First-principles data

When a substitutional Zr dopant (ZrAu) in body-centered cubic Au (1/32 substitution) is calculated with PBEsol (remark: doubtful), the substitution energy is -1.9 eV.
When the (100) surface plane of Pd4Au4Bi in I4/mmm (t_film = 8.7 Å) is calculated with r2SCAN, the surface formation energy is 1.3 J m⁻².
We ran HSE06 on a substitutional Mn impurity at the Mg site (MnMg) in Mg4Rh7As6 in Im-3m (1/8 substitution) and found that its substitution energy is 0.5 eV.
We ran PBEsol+SOC on La2CeIn2 in Immm and found that its net magnetic moment μ is 0.1 μB per atom.
When a neutral H interstitial in Pd2CuSn in Pmmm (32-atom cell) is calculated with HSE06, the density of states within about 0.4 eV of the Fermi energy is 0.359 states/eV per atom.
When neutral W on the Mn site (WMn) in NbWMn4 in F-43m (supercell size: 24 atoms) is calculated with PBEsol+DMFT, the largest local d moment surviving at long times in the paramagnet is 0.728 μ_B and the largest instantaneous d-shell moment m_inst is 2.161 μ_B.
We ran AK13 on BaCa4Te3Se2 in Cm (remark: doubtful) and found that its conduction-band effective mass is 0.52 m_0.
We ran PBEsol0 on a substitutional Te impurity at the S site (TeS) in InS in Pnnm (1/16 substitution) and found that its theoretical largest spacing between adjacent energy levels near the Fermi level is 2.561 eV and its theoretical electronic gap between occupied and empty levels is 2.561 eV. Experiment gives undoped InS (orthorhombic, Pnnm) a band gap of 2.07 eV (4.2 K).
We ran HSE06 on the (001) surface plane of YCo2In in Pmma (t_film = 21.2 Å) and found that its theoretical bandgap energy is 0.0 eV.
We ran mTASK on the (110) surface plane of Ti4InGa in C2/m (t_film = 11.4 Å) and found that its density of states within about 0.2 eV of the Fermi energy is 0.686 states/eV per atom.
We ran mBEEF on a substitutional Cd impurity at the Au site (CdAu) (6-fold site) in ScAuOSe in P21 (1/8 substitution) (remark: doubtful: it includes the strain energy of another functional's geometry) and found that its substitution energy is 0.4 eV.
When neutral Pt on the Y site (PtY) in SrYPt2P2 in P-3m1 (vs. pure elements, 24 atoms/cell) is calculated with vdW-DF-cx (remark: doubtful: it includes the strain energy of another functional's geometry), the formation enthalpy is 4.8 eV.